MACE-MPA-0 (machine-learned potential) run on CrWGe₂Si₂ (Amm2), (100) in-plane biaxial strain of -1% finished: V/N = 13.6 Å³ per atom